Q: What does HSE12s give for the (11-20) surface of ZrHgS2 (R-3m) (7.2 Å film)?
A: The ionization energy is 5.38 eV.

Q: What does WC give for the orthorhombic BeSiN2 (100) surface (film 12.4 angstroms in thickness)?
A: The ionization energy is 5.64 eV.

Task: estimate the MS-PBEl result for the Li1 Lu1 Te2 (11-20) surface (R-3m) (film 10.5 angstroms in thickness).
Answer: ionization energy 4.73 eV

Q: What does r²SCAN+D3(BJ) give for the Cu1 Li5 O4 (100) surface (P-1) (film 9.9 angstroms in thickness)?
A: The ionization energy is 4.47 eV.